Simulation summary

C1 Ta1 Ti1 (R3m)
functional: DFT (r2SCAN)
density of states within about 0.2 eV of the Fermi level: 0.644 states/eV per atom
mean Fermi velocity: 3.798 10⁵ m/s
Drude plasma energy (mean over directions): 4.649 eV
Drude plasma energy (in the basal plane): 4.325 eV
Drude plasma energy (along c): 5.236 eV
resistivity times mean free path, ρλ (mean over directions): 10.01 10⁻¹⁶ Ω m²

La1 Si1 Sn2 Zn1 (I4mm), on the lattice of LaZnAl2Si
functional: DFT-PBEsol
density of states within about 0.2 eV of the Fermi level: 0.440 states/eV per atom
Drude plasma energy (mean over directions): 5.085 eV
Drude plasma energy (in the basal plane): 5.287 eV
Drude plasma energy (along c): 4.654 eV
resistivity times mean free path, ρλ (mean over directions): 13.69 10⁻¹⁶ Ω m²
resistivity times mean free path, ρλ (in the basal plane): 12.58 10⁻¹⁶ Ω m²

ZrNb2N (P4/nmm)
functional: hybrid DFT (HSE06)
remark: doubtful: the average over energy may be far from the value at the Fermi level itself, and can even change the other way
density of states within about 0.2 eV of the Fermi level: 0.589 states/eV per atom

Ni1 Pt2 Zr1 (P4/mmm)
functional: DFT (r2SCAN)
density of states within about 0.2 eV of the Fermi level: 0.252 states/eV per atom
mean Fermi velocity: 2.809 10⁵ m/s

TaNbMo2 (Fm-3m)
functional: HSEsol+SOC
remark: doubtful
density of states within about 0.2 eV of the Fermi level: 0.541 states/eV per atom

Ge3 Pt1 Sr1 (I4mm), +3.6% uniaxial strain along [001], other dimensions held
functional: DFT (r2SCAN)
density of states within about 0.2 eV of the Fermi level: 0.324 states/eV per atom
energy relative to the unstrained cell: 10.66 meV/atom
uniaxial stress, positive in tension: 4.513 GPa

Na1 Pr1 Se2 (R-3m)
functional: hybrid DFT (HSE06)
density of states within about 0.2 eV of the Fermi level: 0.633 states/eV per atom
spin polarisation near the Fermi level: 100 %
largest spin moment on one atom: 2.071 μB

Al1 Au2 Ce1 (Fm-3m)
functional: PBEsol+SOC
remark: doubtful: the average over energy may be far from the value at the Fermi level itself, and can even change the other way
density of states within about 0.2 eV of the Fermi level: 1.424 states/eV per atom